O vacancy with added H and OH near the interface of SiO2 on Si0.75Ge0.25(001) strained to Si, at a depth of 0.3 Å in the Si0.75Ge0.25 from interface 1 by r²SCAN (remark: one site in one model; a lower structure may be missing; not checked against measurements) => reaction energy for passivation exchanging atoms with gas-phase H2 and O2, Fermi level at mid-gap of Si0.75Ge0.25, exothermic negative -3.82 eV, passivation reaction energy (negative if exothermic) from H2O (Fermi level at mid-gap of Si0.75Ge0.25) -1.34 eV